First-principles data

Crystal	Case	Method	Remark	Result
a-In-Ga-O (cation ratio In:Ga = 1:5)	O atom (bonded to 1 In and 2 Ga; to 1 In and 3 Ga without the defect; 3.32 Å from the defect) at an O vacancy (charge +2; the missing O was bonded to 3 Ga; nearest metals Ga at 2.1 Å, Ga at 2.3 Å, Ga at 2.7 Å, Ga at 2.7 Å and Ga at 3.8 Å)	LAK on r2SCAN geometries	such values missed their lab check; a learned potential made the glass	¹⁷O C_Q 3.79 MHz
a-In-Ga-O (cation ratio In:Ga = 2:1)	O atom (bonded to 4 In; to 4 In and 1 Ga without the defect; 2.70 Å from the defect) at an O vacancy holding one H (charge +1; as H on metal; the missing O was bonded to 1 In and 2 Ga; nearest metals Ga at 1.9 Å, Ga at 2.5 Å, In at 2.6 Å, In at 2.9 Å and Ga at 3.6 Å)	LAK on r2SCAN geometries	such values missed their lab check; a learned potential made the glass	¹⁷O C_Q 2.09 MHz
a-In-Ga-O (cation ratio In:Ga = 1:1)	O atom (bonded to 1 In and 2 Ga; 3.64 Å from the defect) at an O vacancy holding one H (charge +1; as H on metal; the missing O was bonded to 1 In and 2 Ga; nearest metals Ga at 1.6 Å, In at 2.2 Å, Ga at 2.8 Å, In at 3.4 Å and Ga at 3.6 Å)	r²SCAN	such values missed their lab check; a learned potential made the glass; includes a lasting rearrangement of the glass	¹⁷O C_Q -5.30 MHz; EFG asymmetry parameter η 0.79
a-Ga-Zn-O (cation ratio Ga:Zn = 2:1)	O atom (bonded to 1 Ga and 2 Zn at 1.82 to 1.98 Å), melt-quench model no. 3, without defects	r²SCAN	such values missed their lab check; a learned potential made the glass	¹⁷O C_Q 4.82 MHz; EFG asymmetry parameter η 0.55